[r2SCAN+rVV10 with HSE06 band edges] Pm-3m RuAl(110) on R-3m AgScO2(01-12) (remark: this method failed a lab check: a barrier's change between two metals on one substrate): Schottky barrier height for electrons = 1.33 eV, Schottky barrier height for holes = 2.19 eV
[HSE06 with spin–orbit coupling] AlAs0.125Sb0.875/AlAs0.75Sb0.25 heterostructure on InP(001): barrier height for electrons going from AlAs0.125Sb0.875 to AlAs0.75Sb0.25 = -0.213 eV, barrier height for holes going from AlAs0.125Sb0.875 to AlAs0.75Sb0.25 = 0.536 eV, calculated band gap Eg of AlAs0.125Sb0.875 = 1.18 eV, calculated band gap Eg of AlAs0.75Sb0.25 = 1.50 eV
[r2SCAN+rVV10 with HSE06 band edges] P3121 Te(10-10) on Fddd BaAu2P4(011): barrier height for holes going from Te to BaAu2P4 = 0.0187 eV, barrier height for electrons going from BaAu2P4 to Te = -0.336 eV
[r2SCAN+rVV10] BaTiO3(100) [P4mm] covered by ZrB2(11-20) [P6/mmm] (remark: this method failed a lab check: work of separation): work of separation per unit area = 2.24 J m-2
[r2SCAN+rVV10] YSe(100) [Fm-3m] covered by Cu(100) [Fm-3m]: work of separation per unit area = 1.64 J m-2, minimum atom–atom distance between film and substrate = 2.61 Å, work function difference (Cu minus YSe) = 1.90 eV
[r2SCAN+rVV10] Fm-3m CoSi2(111) on Imma Zn2SnO4(001) [spinel (100)] (remark: this method failed a lab check: work of separation): work of separation per unit area = 2.27 J m-2
[HSE06 with spin–orbit coupling] Ge/Zn0.5Mg0.5S0.1875Se0.8125 heterostructure on GaAs(110) (remark: this method failed a lab check: barrier for electrons): barrier height for electrons going from Ge to Zn0.5Mg0.5S0.1875Se0.8125 = 0.284 eV
[r2SCAN+rVV10] GaAsO4(01-12) [P3_121] covered by Au(111) [Fm-3m]: minimum atom–atom distance between film and substrate = 2.21 Å
[r2SCAN+rVV10] Yb3Si5(10-10) [P-62m] covered by Ta2C(0001) [P-3m1]: work of separation per unit area = 3.88 J m-2, minimum atom–atom distance between film and substrate = 2.51 Å
[r2SCAN+rVV10 with HSE06 band edges] NaAlF4(010) [Cmcm]/SrO(100) [Fm-3m] interface: barrier height for holes going from NaAlF4 to SrO = -4.94 eV, barrier height for electrons going from SrO to NaAlF4 = -0.425 eV
[r2SCAN+rVV10] GaAs(110) [F-43m] covered by Ag2O(110) [Pn-3m]: work of separation per unit area = 1.54 J m-2, minimum atom–atom distance between film and substrate = 1.85 Å, potential step due to the interface dipole = -0.497 eV
[HSE06 with spin–orbit coupling] Ge/In0.1875Ga0.8125P0.625Sb0.375 on Al0.9375Ga0.0625As(110): barrier height for holes going from Ge to In0.1875Ga0.8125P0.625Sb0.375 = 0.261 eV, calculated band gap Eg of Ge = 0.670 eV